Simulation summary

According to MACE-MPA-0 (machine-learned potential), Lu2CoRu5B4 [Cmmm, orthorhombic] has a G_H of 90.11 GPa, a Young's modulus (Voigt–Reuss–Hill average) of 236.0 GPa, a highest Gamma-point phonon wavenumber of the calculated cell of 639.1 cm⁻¹, a ΔE_mix vs. P6/mmm LuCo3B2 and P6/mmm LuRu3B2 of 6.325 meV per atom, a Hill-averaged Poisson ratio of 0.310 and a speed of sound (longitudinal, polycrystalline) of 5.611 km s⁻¹.

According to PET-OMat-S (machine-learned potential), Pb3GeSn2 [P3m1, trigonal] has a G_H of 11.90 GPa, a Young's modulus (Voigt–Reuss–Hill average) of 31.69 GPa, an elastic stiffness coefficient c11 of 50.33 GPa, an elastic stiffness coefficient c12 of 24.59 GPa, an elastic stiffness coefficient c13 of 19.68 GPa and an elastic stiffness coefficient c33 of 54.33 GPa.

According to SevenNet-l3i5 (machine-learned potential), InAlO3 [Cm, monoclinic] has a G_H of 35.07 GPa, a Young's modulus (Voigt–Reuss–Hill average) of 97.98 GPa, a highest Gamma-point phonon wavenumber of the calculated cell of 755.1 cm⁻¹, a Hill-averaged Poisson ratio of 0.397, a speed of sound (longitudinal, polycrystalline) of 6.201 km s⁻¹ and a v_t (polycrystal) of 2.565 km s⁻¹.

According to PET-MAD-S 1.6 (machine-learned potential), HfTiN2 [P-6m2] has a G_H of 189.2 GPa, a Young's modulus (Voigt–Reuss–Hill average) of 447.2 GPa, an elastic stiffness coefficient c11 of 511.5 GPa, an elastic stiffness coefficient c12 of 103.6 GPa, an elastic stiffness coefficient c13 of 76.00 GPa and an elastic stiffness coefficient c33 of 574.5 GPa.

At the PET-OMat-S (machine-learned potential) level, PtCoCuNi5 [I212121, orthorhombic] shows a G_H of 82.15 GPa, a Young's modulus (Voigt–Reuss–Hill average) of 216.1 GPa, a highest Gamma-point phonon wavenumber of the calculated cell of 270.6 cm⁻¹, a ΔE_mix vs. P4/mmm PtCoNi6 and P4/mmm PtCoCu6 of 12.72 meV per atom, a Hill-averaged Poisson ratio of 0.316 and a speed of sound (longitudinal, polycrystalline) of 5.275 km s⁻¹.

At the MACE-MPA-0 (machine-learned potential) level, HfTiCo2Sb2 [R3m] shows a G_H of 67.85 GPa, a Young's modulus (Voigt–Reuss–Hill average) of 177.2 GPa, an elastic stiffness coefficient c11 of 238.3 GPa, an elastic stiffness coefficient c12 of 103.3 GPa, an elastic stiffness coefficient c13 of 114.0 GPa and an elastic stiffness coefficient c33 of 232.1 GPa.

At the PET-MAD-S 1.6 (machine-learned potential) level, Pt6STe5 [Cm, monoclinic] shows a G_H of 25.51 GPa and a Young's modulus (Voigt–Reuss–Hill average) of 66.07 GPa.

At the PBEsol level, ordered Sn0.5Ge0.25Si0.25 [P-4m2, tetragonal] shows a G_H of 33.82 GPa, a Young's modulus (Voigt–Reuss–Hill average) of 84.48 GPa, an elastic stiffness coefficient c11 of 106.0 GPa, an elastic stiffness coefficient c12 of 22.69 GPa and an elastic stiffness coefficient c13 of 40.10 GPa.